{"formula": "PbSnTe3Yb", "sg": "P3m1, trigonal", "xc": "HSE06", "calculated Eg (direct) [eV]": 1.07}
{"formula": "CrMo2Ni3Si3", "sg": "Pnma, orthorhombic", "xc": "r2SCAN", "calculated density [g/cm^3]": 7.45, "decomposition energy (negative if stable) [meV per atom]": 6, "atomisation energy per atom [eV atom⁻¹]": 5.22, "density of states at the Fermi energy [per eV per atom]": 0.53}
{"formula": "CHfO4", "sg": "P2_1/c, monoclinic", "case": "non-spin-polarized", "xc": "r2SCAN+rVV10", "formation energy per atom [eV atom⁻¹]": -2.6}
{"formula": "B2FeRu2Zr", "sg": "P-6m2, hexagonal", "xc": "r2SCAN", "calculated density [g/cm^3]": 7.98, "decomposition energy (negative if stable) [meV per atom]": 608, "atomisation energy per atom [eV atom⁻¹]": 5.86, "density of states at the Fermi energy [per eV per atom]": 0.48}